{"compound": "CdCuGe2P4", "space_group": "I-4", "method": "DFT (r2SCAN)", "formation energy [eV/atom]": -0.10}
{"compound": "BaO4", "space_group": "C2/c", "method": "r2SCAN+D3(BJ)-ATM", "formation energy [eV/atom]": -1.15}